Relaxed structures from a DFT study of one V atom on free-standing monolayer 1H-WS2 with O in place of one S of the upper face

They can include metastable forms and reference structures, such as a clean host or a free molecule. Learned potentials proposed many of the starting structures, and made any amorphous part.

A slab (OS53VW27, net moment 3 μB), relaxed in r2SCAN+rVV10:
82
Lattice="14.2655 8.2362 0 -14.2655 8.2362 0 0 0 17" pbc="T T F"
S 0 16.068 5.856
V -0.001 0.838 7.479
S -1.561 2.685 7.931
S 1.559 2.684 7.931
S -9.517 5.504 7.981
S -6.345 5.494 7.986
S -3.173 5.472 7.975
S -0.001 5.478 7.963
S 3.171 5.472 7.975
S 6.343 5.494 7.985
S 9.515 5.503 7.981
S -11.12 8.25 7.993
S -7.938 8.243 7.994
S -4.756 8.243 7.981
S -1.587 8.241 7.967
S 1.585 8.241 7.967
S 4.754 8.243 7.981
S 7.936 8.243 7.993
S 11.118 8.25 7.993
S -9.503 10.971 7.987
S -6.34 10.986 7.987
S -3.16 11.008 7.971
S -0.001 11.007 7.959
S 3.158 11.008 7.971
S 6.338 10.986 7.987
S 9.5 10.971 7.987
S -1.556 13.802 7.952
S 1.554 13.802 7.952
W -3.164 3.627 9.536
W -0.001 3.635 9.528
W 3.162 3.627 9.535
W -6.341 3.663 9.55
W 6.339 3.663 9.55
W -11.115 6.428 9.537
W -4.751 6.404 9.54
W -1.583 6.397 9.525
W 1.581 6.397 9.525
W 4.749 6.404 9.54
W 11.113 6.428 9.536
W -6.341 9.155 9.549
W -3.163 9.168 9.533
W -0.001 9.166 9.525
W 3.161 9.168 9.533
W 6.339 9.155 9.549
W -4.747 11.909 9.54
W -1.567 11.943 9.522
W 1.565 11.943 9.522
W 4.745 11.909 9.54
W -0.001 14.838 9.452
W -7.931 6.411 9.551
W 7.929 6.411 9.551
W -12.719 9.093 9.571
W 12.717 9.094 9.572
W -9.525 9.154 9.564
W 9.523 9.154 9.564
O -0.001 0.028 10.65
S -1.553 2.716 11.109
S 1.551 2.716 11.108
S -4.743 2.753 11.114
S 4.74 2.753 11.114
S -6.337 5.496 11.11
S -3.161 5.469 11.092
S -0.001 5.475 11.083
S 3.159 5.469 11.091
S 6.335 5.497 11.11
S -11.119 8.212 11.144
S -7.927 8.24 11.117
S -4.742 8.242 11.101
S -1.58 8.239 11.087
S 1.577 8.239 11.087
S 4.74 8.242 11.101
S 7.924 8.239 11.117
S 11.117 8.212 11.144
S -6.332 10.989 11.108
S -3.144 11.012 11.092
S -0.001 11.011 11.082
S 3.142 11.011 11.092
S 6.33 10.989 11.108
S -4.737 13.734 11.104
S 4.735 13.734 11.104
S -1.509 13.819 11.062
S 1.507 13.819 11.062

A slab (OS53VW27, net moment 3 μB), relaxed in r2SCAN+rVV10:
82
Lattice="14.2655 8.2362 0 -14.2655 8.2362 0 0 0 17" pbc="T T F"
S 1.89 13.527 6.72
S -1.6 3.024 6.839
S 3.289 10.873 6.943
S -0.01 16.431 6.92
S -4.746 2.747 7.007
S 1.578 2.743 7.005
S 9.36 5.404 6.967
S -9.408 5.461 6.971
S -6.316 5.498 7.004
S 3.171 5.471 7.01
S 6.306 5.45 7.042
S -3.197 5.589 6.988
S 0.019 5.591 6.97
S -7.957 8.233 7.024
S 1.617 8.235 6.98
S 4.807 8.18 7.007
S 7.957 8.206 7.039
S -11.148 8.254 7.008
S -4.786 8.273 7.019
S -1.603 8.275 6.993
S 0.009 10.945 6.96
S 6.399 10.943 7
S -9.534 10.957 7.037
S -6.389 10.95 7.043
S -3.194 10.989 7.022
S -1.662 13.727 7.03
S 11.152 8.236 7.081
W 0.399 14.236 8.333
W -1.539 1.404 8.492
W -3.177 3.767 8.545
W -0.009 3.776 8.527
W 0.022 9.15 8.54
W 1.704 11.786 8.477
W 4.808 11.857 8.538
W 3.225 14.577 8.49
W 1.47 0.912 8.554
W -6.312 3.666 8.569
W 3.142 3.651 8.582
W -7.898 6.393 8.57
W 1.6 6.433 8.558
W 4.74 6.375 8.591
W 7.879 6.363 8.618
W -4.766 6.45 8.576
W -1.585 6.461 8.553
W -9.564 9.12 8.587
W -6.381 9.136 8.601
W 3.224 9.106 8.55
W 6.37 9.121 8.581
W -3.186 9.171 8.579
W 9.522 9.172 8.592
W -7.964 11.865 8.612
W -4.81 11.864 8.611
W -1.564 11.872 8.552
W -3.481 14.459 8.625
V -1.428 15.592 8.596
O -0.188 0.359 9.632
S 1.522 2.742 10.116
S -4.728 2.774 10.132
S -6.325 5.492 10.142
S 3.141 5.479 10.147
S -3.176 5.569 10.13
S 0.01 5.567 10.12
S -11.221 8.184 10.096
S 4.778 8.21 10.145
S -1.572 8.27 10.122
S 1.607 8.25 10.118
S 11.182 8.257 10.105
S 3.238 10.923 10.1
S -3.144 10.992 10.143
S 0.06 10.971 10.084
S 6.371 10.97 10.127
S 1.733 13.595 10.098
S 4.785 13.697 10.099
S -1.492 13.774 10.079
S -1.588 2.975 10.192
S 6.284 5.459 10.178
S -7.975 8.207 10.154
S 7.948 8.236 10.158
S -4.768 8.258 10.155
S -9.566 10.943 10.158
S -6.387 10.937 10.178
S -4.899 13.63 10.28

A slab (OS53VW27, net moment 3 μB), relaxed in r2SCAN+rVV10:
82
Lattice="14.2655 8.2362 0 -14.2655 8.2362 0 0 0 17" pbc="T T F"
S 0.012 0.008 6.174
S -1.607 2.737 6.289
S 1.594 2.738 6.343
S -6.357 5.496 6.333
S -3.185 5.489 6.323
S -0.009 5.496 6.317
S 6.337 5.493 6.338
S 9.507 5.489 6.311
S -11.098 8.248 6.343
S -4.772 8.239 6.339
S -1.597 8.234 6.326
S 1.581 8.22 6.333
S 4.748 8.221 6.339
S 7.924 8.238 6.322
S 11.098 8.25 6.288
S -6.34 10.978 6.338
S -3.17 10.981 6.322
S -0.007 10.968 6.315
S 3.161 10.97 6.323
S 6.332 10.973 6.326
S 9.494 10.983 6.315
S -1.572 13.723 6.288
S 1.566 13.713 6.289
S 4.755 13.718 6.317
S 4.753 2.745 6.383
S 3.167 5.459 6.361
S -7.955 8.25 6.361
W 1.507 0.871 7.847
W 12.734 9.116 7.813
W -0.004 14.708 7.812
W -3.18 3.645 7.874
W 3.158 3.647 7.936
W -0.036 3.656 7.859
W 6.366 3.676 7.904
W -7.943 6.402 7.902
W -4.765 6.402 7.896
W -1.597 6.401 7.885
W 1.573 6.394 7.902
W 4.751 6.399 7.911
W 7.935 6.413 7.887
W 11.11 6.415 7.852
W -9.529 9.148 7.936
W -0.008 9.146 7.888
W 3.161 9.146 7.896
W 6.339 9.146 7.893
W -6.349 9.152 7.911
W -3.175 9.154 7.893
W 9.522 9.153 7.874
W -4.745 11.903 7.887
W -1.578 11.908 7.874
W 1.566 11.897 7.874
W 4.744 11.89 7.885
W 7.916 11.894 7.888
W 3.148 14.613 7.86
O 14.245 8.225 8.914
S -1.587 2.687 9.417
S -3.175 5.472 9.448
S -0.027 5.473 9.447
S 9.539 5.508 9.437
S 7.945 8.242 9.448
S 11.159 8.239 9.413
S -3.156 10.997 9.448
S -0.008 10.987 9.443
S 3.15 10.988 9.448
S 9.511 10.973 9.443
S 4.726 13.713 9.447
S -1.551 13.781 9.413
S 1.532 13.756 9.417
S 1.473 2.701 9.492
S 4.808 2.777 9.527
S -6.351 5.484 9.458
S 3.154 5.489 9.485
S 6.361 5.509 9.466
S -11.191 8.161 9.491
S -7.936 8.224 9.485
S -4.756 8.232 9.463
S -1.593 8.231 9.452
S 1.573 8.232 9.458
S 4.751 8.239 9.463
S -6.315 10.992 9.466
S 6.332 10.978 9.452
V -11.118 10.052 10.826

A slab (OS53VW27, net moment 3 μB), relaxed in r2SCAN+rVV10:
82
Lattice="14.2655 8.2362 0 -14.2655 8.2362 0 0 0 17" pbc="T T F"
S 14.049 8.112 6.706
S 1.589 3.088 6.772
S -10.798 8.069 6.772
S 4.757 2.747 7.008
S -4.76 2.752 7.02
S -1.595 2.752 6.996
S -6.321 5.479 7.03
S -3.165 5.486 7.034
S -0.023 5.535 7.034
S 6.332 5.5 7.002
S 9.48 5.474 6.982
S 3.188 5.564 7.012
S -7.854 8.216 7.012
S -4.734 8.219 7.031
S -1.582 8.242 7.034
S 7.901 8.24 7.009
S 11.023 8.238 6.95
S 1.584 8.259 7.03
S 4.751 8.264 7.031
S -6.337 10.97 7.002
S -3.179 10.96 7.009
S 0.003 10.975 7.02
S 3.168 10.989 7.034
S 6.347 10.982 7.034
S -1.62 13.665 6.95
S 1.585 13.716 6.996
S 4.781 13.686 7.034
V 1.64 0.948 7.345
W 3.155 3.718 8.542
W 11.079 6.397 8.517
W -9.469 9.11 8.542
W 12.649 9.102 8.469
W -0.059 14.64 8.469
W -3.161 3.643 8.583
W -6.333 3.656 8.598
W 0.012 3.668 8.56
W 6.346 3.664 8.558
W -11.084 6.414 8.56
W -7.9 6.396 8.589
W -4.744 6.393 8.601
W -1.591 6.42 8.601
W 1.588 6.434 8.589
W 4.765 6.429 8.583
W 7.918 6.405 8.564
W -6.316 9.149 8.583
W 9.496 9.141 8.564
W -3.165 9.152 8.594
W -0.001 9.161 8.598
W 3.164 9.168 8.601
W 6.342 9.156 8.594
W -4.76 11.892 8.564
W -1.601 11.89 8.564
W 1.574 11.915 8.583
W 4.763 11.885 8.601
W 1.414 0.817 9.5
O 14.027 8.099 9.639
S -1.555 2.666 10.097
S 4.747 2.741 10.08
S -0.008 5.494 10.138
S 3.188 5.519 10.137
S 6.347 5.485 10.135
S 9.518 5.496 10.112
S -7.892 8.239 10.137
S 7.931 8.224 10.142
S 11.113 8.221 10.085
S -6.342 10.991 10.135
S -3.178 10.994 10.142
S -0.012 11.004 10.146
S 9.523 10.961 10.146
S 4.754 13.719 10.138
S -1.59 13.751 10.085
S 1.531 13.794 10.097
S -6.331 5.482 10.166
S -3.16 5.466 10.162
S -4.744 8.232 10.158
S -1.584 8.247 10.166
S 1.582 8.25 10.166
S 4.757 8.249 10.158
S 3.154 11.004 10.162
S 6.35 10.978 10.166
S 1.619 2.966 10.294
S -10.888 8.156 10.294

A slab (OS53VW27, net moment 3 μB), relaxed in r2SCAN+rVV10:
82
Lattice="14.2655 8.2362 0 -14.2655 8.2362 0 0 0 17" pbc="T T F"
S -13.937 8.05 6.616
S -10.931 8.197 6.947
S 1.705 13.609 6.946
S 1.616 2.761 7.011
S -9.405 5.434 7.039
S -1.58 13.698 7.01
S 6.299 5.436 7.093
S -6.268 5.454 7.13
S 0.003 5.52 7.107
S 3.164 5.472 7.083
S 9.49 5.48 7.107
S -3.146 5.7 7.052
S 7.76 8.116 7.053
S -7.848 8.212 7.06
S 1.591 8.231 7.08
S 4.721 8.196 7.104
S -4.734 8.292 7.103
S -1.554 8.305 7.093
S 3.234 10.933 7.06
S 6.412 10.943 7.13
S -9.486 10.958 7.051
S -6.33 10.985 7.08
S -3.154 11.002 7.083
S 0.036 10.977 7.051
S -1.567 2.792 7.155
S 11.067 8.203 7.156
S -4.639 2.682 7.28
V -0.975 0.565 8.257
W -12.567 9.065 8.432
W 0.135 14.592 8.431
W -11.026 6.369 8.535
W 3.177 3.609 8.614
W -7.875 6.394 8.639
W -9.457 9.114 8.596
W 0.034 9.189 8.646
W -7.937 11.854 8.647
W -1.533 11.922 8.614
W 1.648 11.875 8.596
W 4.794 11.865 8.639
W -6.317 3.651 8.73
W 0.067 3.671 8.653
W 7.847 6.336 8.685
W 1.593 6.412 8.653
W 4.727 6.359 8.665
W -4.736 6.496 8.695
W -1.561 6.515 8.685
W 3.161 9.134 8.653
W 6.275 9.095 8.696
W -6.327 9.174 8.653
W -3.14 9.205 8.665
W -4.753 11.893 8.653
W -3.142 14.585 8.652
W -2.936 1.7 8.837
W -3.111 4.126 8.764
W 9.141 8.874 8.765
O -14.044 8.111 9.477
S 1.597 2.597 10.127
S -11.088 8.187 10.1
S -1.447 13.796 10.127
S 1.635 13.751 10.1
S 3.148 5.425 10.209
S 6.28 5.402 10.24
S -9.497 5.487 10.165
S -6.329 5.511 10.248
S 0.039 5.509 10.22
S -7.912 8.224 10.201
S 1.586 8.241 10.222
S 4.679 8.19 10.241
S -4.75 8.331 10.24
S -1.535 8.339 10.239
S -9.523 10.918 10.187
S -6.341 10.984 10.222
S -3.121 11.039 10.209
S 0.053 11.03 10.187
S 3.191 10.982 10.201
S 6.332 10.968 10.248
S -4.748 13.691 10.22
S -4.73 2.735 10.306
S -1.555 2.93 10.324
S 10.956 8.124 10.323
S -3.152 5.774 10.383
S 7.693 8.084 10.384

A slab (OS53VW27, net moment 5 μB), relaxed in r2SCAN+rVV10:
82
Lattice="14.2655 8.2362 0 -14.2655 8.2362 0 0 0 17" pbc="T T F"
V -1.63 0.948 6.2
S -14.177 8.19 7.38
S -1.583 2.824 7.542
S 11.034 8.204 7.542
S 1.625 2.743 7.6
S -4.761 2.754 7.641
S 0.021 5.511 7.639
S -11.063 8.245 7.613
S -4.757 13.707 7.639
S -1.558 13.702 7.6
S 1.599 13.703 7.613
S -9.49 5.485 7.651
S -6.33 5.496 7.67
S -3.168 5.503 7.657
S 3.189 5.492 7.661
S 6.35 5.489 7.668
S -7.909 8.236 7.666
S -4.744 8.237 7.676
S -1.574 8.237 7.668
S 1.602 8.238 7.67
S 4.765 8.235 7.676
S 7.922 8.237 7.657
S -9.484 10.983 7.655
S -6.328 10.974 7.67
S -3.156 10.973 7.661
S 0.017 10.967 7.655
S 3.183 10.976 7.666
S 6.346 10.979 7.67
W -1.507 0.877 9.065
W -12.717 9.119 9.113
W 0.014 14.698 9.114
W -3.166 3.649 9.198
W 0.031 3.646 9.165
W 3.18 3.644 9.205
W -6.33 3.661 9.226
W -11.098 6.413 9.182
W -7.921 6.408 9.228
W -4.742 6.404 9.235
W -1.57 6.396 9.218
W 1.599 6.399 9.223
W 4.767 6.401 9.234
W 7.946 6.406 9.218
W -6.331 9.15 9.238
W 0.014 9.149 9.23
W 6.353 9.149 9.235
W -9.51 9.151 9.213
W -3.155 9.152 9.234
W 3.181 9.153 9.238
W 9.528 9.162 9.198
W -7.911 11.895 9.23
W -4.738 11.897 9.222
W -1.561 11.905 9.205
W 1.591 11.905 9.213
W 4.761 11.9 9.228
W -3.137 14.631 9.165
O 0.005 0.003 10.157
S -1.536 2.656 10.689
S 1.565 2.675 10.729
S -11.161 8.242 10.737
S 11.203 8.247 10.688
S -1.529 13.788 10.729
S 1.552 13.789 10.737
S -4.729 2.736 10.775
S -9.528 5.507 10.776
S -6.333 5.488 10.794
S -3.147 5.464 10.782
S 0.013 5.451 10.765
S 3.174 5.466 10.785
S 6.363 5.492 10.791
S -7.935 8.237 10.792
S -4.741 8.235 10.8
S -1.569 8.224 10.792
S 1.595 8.227 10.795
S 4.769 8.233 10.8
S 7.965 8.238 10.782
S -9.512 10.973 10.782
S -6.323 10.986 10.795
S -3.141 10.999 10.785
S 0.011 10.996 10.782
S 3.17 10.998 10.792
S 6.351 10.985 10.794
S -4.709 13.744 10.765
